| Compound | Space group | System | Theory | Remark | Result |
|---|---|---|---|---|---|
| InGeS3 | - | S-site Te (TeS) in a sheet, x_Te = 4.17% | HISS | doubtful | electron affinity χ 4.10 eV |
| Sr2Ir3AgGa4 | P-4m2 | neutral Ir vacancy (4-fold site), 30-atom cell | r²SCAN+D3(BJ) | - | electronic density of states near the Fermi level (within about 0.4 eV) 0.486 states/eV per atom |